Simulation summary

CdHgSSe [Cm]
functional: PBEsol
energy of mixing from Hg2SSe and Cd2SSe in the R3m structure: 6.465 meV/atom